Calculated properties

According to r2SCAN meta-GGA, Al4PAsBiSb in Pm, #6 has a hole conductivity effective mass (directional harmonic mean) of 0.188 m0.
At the rev-vdW-DF2+SOC level, MgZrRhIn in F-43m, #216 shows a hole conductivity effective mass (directional harmonic mean) of 0.780 m0.
According to r2SCAN+D3(BJ), C9H9ClO3 in P21, #4 (at 2 GPa) (remark: doubtful: two programs disagree under rVV10) has a hole conductivity effective mass (directional harmonic mean) of 2.040 m0.
According to DFT-LDA, zinc telluride (ZnTe) in P-3m1, #164 has a hole conductivity effective mass (directional harmonic mean) of 0.260 m0. In the lab, ZnTe (phase not stated) shows a hole mass of 0.6 m_e (300 K, zincblende and wurtzite not distinguished).
At the r2SCAN meta-GGA level, SnGe3Se3Te in Pm (+2.4% biaxial strain in the (001) plane) shows a hole conductivity effective mass (directional harmonic mean) of 0.533 m0.
According to r2SCAN+rVV10, W3MoS8 in Imm2, #44 (at 4 GPa) has a hole conductivity effective mass (directional harmonic mean) of 0.581 m0.
According to r2SCAN meta-GGA, magnesium hexafluorotitanate (MgTiF6) in P-31c, #163 (remark: doubtful) has a hole conductivity effective mass (directional harmonic mean) of 8.658 m0.
At the DFT (PBEsol) level, Cs2LiIrO6 in Fm-3m, #225 (remark: doubtful) shows a hole conductivity effective mass (directional harmonic mean) of 6.185 m0.
At the vdW-DF3-opt1 level, CdGa2SiO6 in R3, #146 (remark: doubtful) shows a hole conductivity effective mass (directional harmonic mean) of 2.161 m0.
According to r2SCAN meta-GGA, TlAgCdS2 in P2/c, #13 has a hole conductivity effective mass (directional harmonic mean) of 0.944 m0, a Voigt–Reuss–Hill shear modulus of 7.81 GPa, a VRH-averaged elastic modulus E of 21.31 GPa, a Poisson's ratio (Voigt–Reuss–Hill average) of 0.364 and a polycrystalline longitudinal sound velocity of 2.429 km s⁻¹.
According to DFT (PBEsol), CdZnSe2 in Pmc21 has a hole conductivity effective mass (directional harmonic mean) of 0.206 m0.
At the PBEsol+D3(BJ) level, SnClF3 in Cmcm (at 3 GPa) shows a hole conductivity effective mass (directional harmonic mean) of 3.086 m0.